Calculated properties

LAK on r2SCAN geometries run on a-InGaO (In:Ga = 1:5), O atom (bonded to 2 In and 2 Ga; to 1 In and 2 Ga without the defect; 2.43 Å from the defect) at interstitial H (charge -1; as H on metal; nearest metals Ga at 1.6 Å, Ga at 2.3 Å, Ga at 2.4 Å, Ga at 2.8 Å and Ga at 3.0 Å) (remark: such values missed their lab check; a learned potential made the glass; usually not the lowest form at this charge; the sign means little, as η is near 1) finished: quadrupole coupling C_Q of ¹⁷O = -1.92 MHz
LAK on r2SCAN geometries run on amorphous Ga-Zn oxide (Ga:Zn = 5:1), O atom (bonded to 3 Ga at 1.84 to 1.99 Å) (the higher in coupling of 2 such), defect-free, quenched sample 5 (remark: such values missed their lab check; a learned potential made the glass; the sign means little, as η is near 1) finished: quadrupole coupling C_Q of ¹⁷O = 3.94 MHz
HSE06 on r2SCAN geometries run on a-InGaO (In:Ga = 1:2), O atom (bonded to 1 In and 3 Ga; 3.17 Å from the defect) at an O vacancy holding one H (charge +1; as H on metal; the missing O was bonded to 2 Ga; nearest metals Ga at 1.8 Å, Ga at 2.0 Å, Ga at 2.7 Å, In at 3.3 Å and In at 3.6 Å) (remark: such values missed their lab check; a learned potential made the glass; the sign means little, as η is near 1) finished: quadrupole coupling C_Q of ¹⁷O = -3.71 MHz